Formula; Space group; Method; Volume [Å³/atom]
TaW2SiGe5; Cm; PBE; 15.6
Ta2VN3; Pmn2_1; PET-OMat-S (machine-learned potential); 10.2